Computed values

r2SCAN+rVV10 run on MgGeSe2 (P63mc, No. 186) (remark: without LO-TO splitting) finished: highest zone-center phonon = 318 cm-1
DFT (r2SCAN) run on Ga2AlN3 (P3m1, No. 156), +1% uniaxial strain along [0001] finished: mean transverse strain = -0.160 %
mBEEF run on RuGe2 (C2/m) finished: formation energy = -0.33 eV/atom
hybrid DFT (HSE06) run on Ag2AsS3 (Imm2, No. 44), -3% biaxial strain in the (100) plane (remark: doubtful: it relaxed to a cell whose proportions differ from the given one's by over 8%) finished: volume = 22.1 Å³/atom